Calculated properties

| compound | symmetry | system | method | remark | reorganisation energy λ for q = +1, starting at the q = 0 equilibrium geometry [eV] | HR factor, q = +1, starting at the q = 0 geometry | energy of the effective phonon mode at charge +1, 1D configuration coordinate for the +1/0 transition [meV] | energy of the effective phonon mode at charge 0, 1D configuration coordinate for the +1/0 transition [meV] |
|---|---|---|---|---|---|---|---|---|
| monoclinic HfO2 | P21/c | interstitial Ag, net spin 0 μB at charge +1 and 1 μB at charge 0 | DD-r2SCAN | one charge is never the lowest (negative U); such values missed their lab check | 1.13 | 31 | 31 | 30 |